Calculated properties

According to MS1, a (10-10) film of Ti4Nb3Pt2 (about 8 Å thick (on the ordered crystal's own axes), with Au for the outermost Pt) has a calculated band gap of 0.00 eV.

At the HISS level, the Hf3ZrCo2(110) surface in Pmc2_1 (3.8 Å film) shows a calculated band gap of 0.00 eV.

According to HISS+SOC, the NiBi4(100) surface in P4/nbm (13.0 Å film) has a calculated band gap of 0.00 eV.

At the DFT (r2SCAN) level, the YRhAl4Ge2(11-20) surface in R-3m (4.1 Å film) shows a calculated band gap of 0.00 eV.

According to hybrid DFT (HSE06), ZrNiGe in P6_3mc has a calculated band gap of 0.00 eV.

At the hybrid DFT (HSE06) level, La2YSbP in Pmc2_1 shows a calculated band gap of 0.00 eV.

According to DFT (r2SCAN), Cs4Cl3Br in I4/mmm has a calculated band gap of 5.13 eV.

At the MVS level, the CaIrPtSi2(100) surface in P4/nmm (6.1 Å film) shows a calculated band gap of 0.00 eV.

According to PBEsol+DMFT, Ni3Ag5Au4In4 in P-43m has a calculated band gap of 0.00 eV.

According to mBEEF, LaPdIn2 in Cmcm has a calculated band gap of 0.00 eV.

At the DFT (PBEsol) level, Ti3RuPd4 in P4/mmm shows a calculated band gap of 0.00 eV.

According to hybrid DFT (HSE06), CaYCu2Ga4 in Amm2 has a calculated band gap of 0.00 eV.

According to hybrid DFT (HSE06), YScFe2CGe2 in Cm has a calculated band gap of 0.00 eV.

At the r2SCAN+rVV10 level, the (110) surface of Fe2CoNi4 in I4/mmm (8.7 Å film) shows a calculated band gap of 0.00 eV.

At the hybrid DFT (HSE06) level, BaSr2Ru3O9 in R3m (remark: doubtful) shows a calculated band gap of 0.67 eV.

At the r2SCAN+D3(BJ)-ATM level, the CuCdAlS3(010) surface in Cm (5.7 Å film) shows a calculated band gap of 1.44 eV.

According to DFT (LDA), the Ba2AuCu(11-20) surface in R3m (4.5 Å film) has a calculated band gap of 0.00 eV.

According to r2SCAN+SOC, the BaZnSn2(001) surface in Cmcm (4.7 Å film) has a calculated band gap of 0.00 eV.

According to hybrid DFT (HSE06), Pt2B in Fddd has a calculated band gap of 0.00 eV.

At the HSE06+D3(BJ) level, a 2D form of BiSbSeTe2 in R-3m (2 layers) shows a calculated band gap of 0.80 eV.

At the HSE06@PBE level, the (001) surface of NaH in Fm-3m (9.6 Å film) shows a calculated band gap of 4.04 eV.

According to vdW-DF-C09, SnGeSe2 in P2_1/m has a calculated band gap of 0.80 eV.

At the HISS level, the (110) surface of Hf4MnRh3 in P4/mmm (6.8 Å film) shows a calculated band gap of 0.00 eV.

According to HISS, the InAl4P5(100) surface in I-4 (8.8 Å film) has a calculated band gap of 1.29 eV.

According to hybrid DFT (HSE06), the InBiSe2(10-10) surface in R-3m (8.5 Å film) has a calculated band gap of 0.00 eV.

At the DFT (r2SCAN) level, the (001) surface of NaReF6 in Fm-3m (4.2 Å film) (remark: doubtful: the run may have ended in a false, metastable or unconverged electronic or spin state) shows a calculated band gap of 0.00 eV.

According to hybrid DFT (HSE06), SrO3 in Aea2 has a calculated band gap of 4.52 eV.

At the hybrid DFT (HSE06) level, the CaCo2Si2(100) surface in I4/mmm (7.7 Å film) shows a calculated band gap of 0.00 eV.

According to hybrid DFT (HSE06), Y2Cu2Ga in Cmmm has a calculated band gap of 0.00 eV.

At the DFT (r2SCAN) level, the vanadium monosulfide(010) surface in Pnma (9.5 Å film) shows a calculated band gap of 0.00 eV.

At the DFT (LDA) level, a 2D form of vanadyl phosphate in P4/nmm (2 layers) shows a calculated band gap of 1.48 eV.

At the DFT (r2SCAN) level, KGeO6I in P312 shows a calculated band gap of 3.47 eV.